Calculated properties

| compound | functional | remark | result |
|---|---|---|---|
| a-Ti₀.₉Si₀.₁O₂–4H-SiC interface | dielectric-dependent PBE0 | a learned potential made the glass | computed band-gap energy of the gate insulator 5.001 eV |
| interface between Rh (001) and Sr₂TiO₄ (001) (K2NiF4 structure) | r2SCAN+rVV10 | this method failed a lab check: a work of adhesion's change between two substrates | reversible work per unit area to separate the interface into two free surfaces 1.32 J m-2; work of adhesion (limited to the metal's work of cohesion) 1.32 J m-2; contact angle θ 125 deg |